Computed values

Ar diffusing interstitially in hexagonal La2O3 (path: the lowest for long-range travel within one plane, charge 0) was studied in HSE (remark: a rival form or path lies close; not checked against measurements), where its migration volume ΔV_m = ∂E_m/∂P equals 24.8 Å^3, its dE_m/dε for in-plane biaxial strain, (001) plane (ε > 0 in tension) equals 261 meV/%, its min. dE_m/dε over orientations (uniaxial stress ∥ [100], tensile ε > 0) equals -26 meV/% and its maximum strain derivative of the migration barrier over orientations, uniaxial stress along [100] (tensile strain positive) equals 152 meV/%.
oxygen-deficient Hf0.25Zr0.75O2 in the antipolar Pbca phase, with 4.69% of oxygen sites empty and no charge compensation (zero external stress, random alloy modelled by one Zr24Hf8O61 SQS) was studied in GGA-PBEsol (remark: not checked against measurements), where its energy difference from the polar Pca2_1 phase, E − E(Pca2_1) equals -16.6 meV per formula unit.
An O atom (bonded to 1 In, 1 Ga and 1 Zn; 2.74 Å from the defect) at interstitial H (charge +1; as a hydroxyl; nearest metals In at 2.6 Å, Zn at 2.6 Å, In at 2.6 Å, Ga at 2.7 Å and Zn at 2.9 Å) in amorphous InGaZnO4 (cooled at 3 K/ps) was studied in r²SCAN (remark: such values missed their lab check; a learned potential made the glass; includes a lasting rearrangement of the glass), where its ¹⁷O quadrupolar coupling constant C_Q equals 4.98 MHz and its quadrupolar asymmetry equals 0.59.
The reaction GeH4(g) → GeH3* + H* (dissociative adsorption) at the two atoms of one dimer (bare Si and bare Si) on clean Si(001)-2×1, with one Sn atom in the nearest like top site that isn't bonded to the site (2.36 nm² cell) was studied in r²SCAN+rVV10, where its change in activation energy on including ZPE, with the adsorbed state as the initial state equals -0.03 eV, its zero-point correction to E_TS, with the separated reactants as the zero of energy equals 0.00 eV, its zero-point vibrational contribution to ΔE_ads in the pre-reaction state equals 0.03 eV and its ΔE_ZPE of the product state, referenced to the separated reactants equals 0.06 eV.
Within HSE, an O vacancy near the interface of SiO2 on Si(110) (0.6 Å into the amorphous SiO2 from interface 2, at a site bonded to 2 Si) (remark: one site in one model; shallow levels aren't counted) is found to have a stable charge state throughout the Si band gap of 0.00 e.
O vacancy in the vicinity of the a-SiO2/a-HfO2 interface (0.3 Å into the amorphous HfO2 from interface 1, total charge +2, reaction: H in the O vacancy + H on a nearby anion → the vacancy + H2) was studied in r²SCAN (remark: one path at one site in one model; may include a change elsewhere in the stack; only H's modes are counted; not checked against measurements), where its ZPE(TS) − ZPE(initial state), H isotope equals -0.109 eV, its ΔZPE of the forward barrier for D equals -0.077 eV, its ZPE(transition state) − ZPE(final state) for hydrogen equals 0.030 eV, its ΔE_ZPE,rev (D) equals 0.021 eV, its zero-point vibrational energy (ZPVE) correction to the energy of reaction, with H equals -0.139 eV and its ΔZPE of reaction for D equals -0.098 eV.
Within LAK on r²SCAN geometries, a Ga atom (bonded to 4 O; 3.91 Å from the defect) at interstitial H (charge -1; as a hydroxyl; nearest metals Ga at 2.4 Å, In at 2.5 Å, Ga at 2.6 Å, In at 2.6 Å and In at 2.7 Å) in amorphous In-Ga-O with In:Ga = 2:1 (remark: such values missed their lab check; a learned potential made the glass; metals trap two of the electrons, and in HSE06 such forms are almost never as stable as charge +1) is found to have a ⁷¹Ga C_Q of 14.0 MHz.
Within r²SCAN, S at the asymmetric 52.2° grain boundary (3 -4 0)/(2 -11 10) (Σ75) in fcc Rh (lowest arrangement found, 3.69 solute atoms per nm²) (remark: not checked against measurements) is found to have a segregation energy from its most stable site in bulk Rh, mean per solute atom (negative if bound) of -2.31 eV.
An F atom (bonded to 3 W of the surface) of reacted MoF6 (split into F4Mo (on W) and 2 × F (on W)) on bare (110)-oriented tungsten surface (adsorbate coverage of 0.88 per nm²) was studied in r²SCAN ΔSCF on r²SCAN+rVV10 geometries (remark: not checked against measurements; other products may be lower), where its BE(F 1s) + Φ(adsorbate-free surface) − BE(F 1s, F bonded to Mo in MoF6 gas) equals -3.43 eV, its ΔBE_initial(F 1s) vs. F bonded to Mo in MoF6(g), with Φ of the adsorbate-free surface added equals -0.41 eV and its F 1s final-state shift (screening part only) vs. Mo-bonded F in MoF6(g), after adding the adsorbate-free surface work function equals -3.02 eV.
The point defect Va_O in monoclinic Ga2O3 (O sublattice position coordinated by 3 Ga atoms, mean separation 1.87 Å, total spin magnetization 1 μB (charge state +1), 0 μB (charge state 0), metastable state of the +1 defect) was studied in HSE06 + one-dimensional multiphonon theory (remark: one charge is never the lowest (negative U); such values missed their lab check badly, and real capture can be far faster), where its direct non-radiative multiphonon capture cross-section for electrons at 300 K, defect initially in charge state +1 equals 3.9e-14 cm², its direct non-radiative multiphonon capture cross-section for electrons at 150 K, defect initially in charge state +1 equals 2.5e-14 cm², its direct non-radiative multiphonon capture cross-section for electrons at 450 K, defect initially in charge state +1 equals 5.9e-14 cm², its electron capture coefficient C_n at 300 K by direct multiphonon capture, initial charge state +1 equals 8.8e-07 cm³/s and its apparent activation energy for thermally activated electron capture, from σ_n(T) near 300 K, capture at charge +1 equals 0.03 eV.
a threefold-coordinated Si atom with one dangling bond and three Si neighbours, near the interface between HfSiO4 and Si(001) (0.6 Å into the Si from interface 1, the upper (001) face of Si against HfSiO4, total charge 0, reaction: Si• + HF → Si-F + H) was studied in HISS + transition-state theory with a kT/h prefactor (remark: one path at one site in one model; the released atom ends up bonded, not free; more than one step, with one saddle converged; not checked against measurements), where its log₁₀ of the forward reaction rate (s⁻¹) including zero-point energy at 125 °C equals -1.4, its log₁₀ of the forward reaction rate (s⁻¹) including zero-point energy at 400 °C equals 4.7, its log10 of the reverse-reaction rate per second with zero-point vibrational energy correction, 125 °C equals 5.7 and its log10 of the reverse-reaction rate per second with zero-point vibrational energy correction, 400 °C equals 8.9.
Within rev-vdW-DF2, CH2OH adsorbed on Ru(10-11) is found to have a q_ads (Bader) of -0.26 e, an adsorption-induced work function shift Δφ for a surface area of 0.93 nm² per adsorbate of -0.51 eV and a maximum harmonic vibrational wavenumber of the adsorbate of 3488 cm^-1.
Be on Pt's site in Pt [Fm-3m] was studied in GGA-PBEsol (remark: this method missed its lab check), where its ΔE_f at a hydrostatic volume change ΔV/V_0 = -1.5% equals -138 meV, its ΔE_f at a hydrostatic volume change ΔV/V_0 = +1.5% equals 126 meV, its E_f(ε) − E_f(0) for biaxial strain ε = -2% in the (111) plane equals -148 meV, its E_f(ε) − E_f(0) for biaxial strain ε = +2% in the (111) plane equals 133 meV, its formation energy change ΔE_form (uniaxial stress ∥ [100], -1% strain) equals -17 meV and its formation energy change ΔE_form (uniaxial stress ∥ [100], +1% strain) equals 14 meV.
An O atom (bonded to 3 In and 1 Zn; 2.59 Å from the defect) at interstitial H (charge -1; as H on metal; nearest metals Zn at 1.6 Å, In at 1.9 Å, Zn at 2.4 Å, Zn at 2.7 Å and In at 2.8 Å) in amorphous In-Zn oxide (In:Zn = 1:1) was studied in HSE06 on r²SCAN geometries (remark: such values missed their lab check; a learned potential made the glass; usually not the lowest form at this charge), where its ¹⁷O quadrupolar coupling constant C_Q equals 2.38 MHz.
Within r²SCAN, an O atom (bonded to 2 In and 1 Ga; 2.72 Å from the defect) at interstitial H (charge +1; as a hydroxyl; nearest metals In at 2.8 Å, Ga at 2.9 Å, In at 2.9 Å, In at 3.1 Å and In at 3.1 Å) in amorphous In-Ga-O with In:Ga = 3:1 (remark: not checked against measurements; a learned potential made the glass; includes a lasting rearrangement of the glass; without the cell's charged background, about 0.2 eV higher per unit of positive charge; with the core hole its sign may differ) is found to have an O 1s BE shift (initial state only) vs. mean O BE of the defect-free film of -0.23 eV and an initial-state ΔBE(O 1s) vs. the same atom without the defect of -0.09 eV.
Within HSE06//r²SCAN+rVV10, initially clean m-HfO2(001) with 11.4 HBr/nm² adsorbed (rearranged structure) (lateral cell area of 1.05 nm²) (remark: a rebuilt layer, which a real surface needn't reach) is found to have a valence band edge of the top half of the slab, referenced to the vacuum level of -7.77 eV and a LUMO energy of the top half of the slab with respect to the vacuum level of -3.39 eV.